Simulation summary

Formula & Symmetry & System & Functional & Remark & Work function [eV] \\
\hline
Mg4Ag3Ge (magnesium silver germanide) & R-3m & (11-20) facet, 11.6 Å thick film & HSE12s & - & 4.00 \\
intermetallic Ba2AuCu(010) surface & Amm2 & 11.3 Å thick film & LDA & - & 3.02 \\
intermetallic Ir4Al(001) surface & I4/m & 9.6 Å thick film & optPBE-vdW & - & 5.42 \\
Mg6In2N & Fm-3m & (111) surface, 5.1 Å film & HSEsol & doubtful & 3.98 \\
AgCuO2 (silver copper oxide) & P2_1/c & (010) facet, 9.8 Å thick film & TASK & - & 5.44 \\
HfTiNbSn & - & (110) film, about 12 Å thick, with In for the outermost Sn & HSE06 & - & 4.51 \\
Ta4MoC4 (tantalum molybdenum carbide) & I4/m & (100) facet, 6.9 Å thick film & r2SCAN & - & 3.66 \\
AlB2 (aluminum boride) & P6/mmm & (10-11) facet, 14.2 Å thick film & HSE06 & doubtful & 4.38 \\
intermetallic Sc2Au4ZnGa(11-20) surface & R-3m & 11.5 Å thick film & PBEsol & - & 4.28 \\
SrAu6Ge (strontium gold germanide) & R-3m & (10-10) facet, 9.9 Å thick film & r2SCAN & - & 4.27 \\
BaZnIn3 & I4mm & (100) surface, 9.4 Å film & PBEsol+D3(BJ) & - & 3.60 \\
ZrNi5B2 (zirconium nickel boride) & Immm & (100) facet, 6.7 Å thick film & r2SCAN & - & 4.44 \\
Ba2SrZn & - & (110) film, about 8 Å thick, with Ca for the outermost Ba & optB88-vdW & - & 1.61 \\
intermetallic CaSc2Pt3(110) surface & P4/mmm & 9.2 Å thick film & LDA & - & 3.21 \\
intermetallic Y2AuZn(110) surface & Fm-3m & 5.0 Å thick film & PBEsol & - & 3.46 \\
intermetallic Au3In3Sn2(110) surface & Pmm2 & 4.8 Å thick film & HSE06 & - & 4.49 \\